DFT results

Bi4P2S3 (space group P-3m1), on the lattice of Bi4As2S3 / r2SCAN+D3(BJ) / calculated smallest direct gap 0.992 eV